V3O5F (P2/m) by r²SCAN+U → μ0M 0.51 T